DFT results

1. TaCuGa$_{2}$ in P4/mmm, $\mathrm{Hf_{Ta}}$ center, 1/8 substitution: r2SCAN a 3.930 angstrom, c-axis lattice parameter 3.799 angstrom, mean dopant-site bond length (CN = 12) 2.768 angstrom, change in average atomic volume 0.796 %
2. Y$_{3}$Zr$_{3}$TaN$_{8}$ in R$\bar{3}$m, $\mathrm{Nb_{Zr}}$ center, 1/12 substitution: optB88-vdW average DOS within approximately ±0.4 eV of the Fermi level 0.172 states/eV per atom